Within r2SCAN, CuAuZnAl (F-43m) is found to have a shear modulus μ of 27.3 GPa, a Young's modulus of 76.9 GPa, a Poisson's ratio of 0.41, a mass per unit volume of 10.2 g/cm3, a modulus of hydrostatic compression of 140 GPa and a universal anisotropy index A^U of 28.

Rb2HgSe (Fm-3m, no. 225) was studied in r2SCAN+rVV10, where its Rb 4p electron count per atom (filled states) equals 6.0, its occupied Rb 4p band centre relative to the VBM equals -10.94 eV, its Hg 5d electron count per atom (filled states) equals 10, its occupied Hg 5d band centre relative to the VBM equals -6.48 eV, its Se 4p electron count per atom (filled states) equals 5.3 and its occupied Se 4p band centre relative to the VBM equals -0.48 eV.

Sc4CoRh2 (R-3m, no. 166) was studied in r2SCAN, where its formation energy from the elements equals -0.64 eV atom⁻¹.

Bi2CuRuO6 (P2_1/c, no. 14) was studied in r2SCAN+U, where its average Bader charge of Bi equals 2.00 e, its average Bader charge of Cu equals 0.83 e, its average Bader charge of Ru equals 1.98 e and its average Bader charge of O equals -1.14 e.

Within r2SCAN+U, Mn3O5 (P-1, no. 2) is found to have an electronic density of states at the Fermi level N(EF) of 0.24 per eV per atom.

Li6Sr3Nb2O11 (Pmma, no. 51) was studied in r2SCAN, where its average Bader charge of Li equals 0.89 e, its average Bader charge of Sr equals 1.59 e, its average Bader charge of Nb equals 2.79 e and its average Bader charge of O equals -1.43 e.

Within r2SCAN, AuIn6Sn2 (P-62m, no. 189) is found to have an electronic density of states at the Fermi level N(EF) of 0.40 per eV per atom.

CsSr2YBr8 (P2/m) was studied in HSE06, where its calculated E_gap equals 4.79 eV.